| compound | case | theory | remark | log10 prefactor (s⁻¹, incl. ZPE term, 900 °C) |
|---|---|---|---|---|
| organosilicate glass (SiCOH) with CH3/Si = 1/3 (Si30C10O55H30 model) | reaction Si-CH3 + NH3 → Si-NH2 + CH4 of one molecule with one Si-CH3 bond, representative scissile bond of 1.83 Å, attacked Si center bearing 3 O and 1 C, departing C bearing 3 H and 1 Si, angled 108°, 112° and 113° from that bond | transition-state theory on r2SCAN+rVV10 | not checked against measurements; the glass is a bond-switching model; no tunnelling or back reaction | 12.2 |
| OSG (SiCOH) with a Si-CH2-Si to Si-O-Si ratio of 1:3 (Si32C16O48H32 cell) | reaction Si-C + H2 → Si-H + H-C of one molecule with one Si-C bond, representative scissile bond of 1.86 Å, attacked Si center bearing 2 O and 2 C, departing C bearing 2 H and 2 Si, angled 107°, 110° and 115° from that bond | transition-state theory on r2SCAN+rVV10 | not checked against measurements; the glass is a bond-switching model; other bonds change too; no tunnelling or back reaction | 10.8 |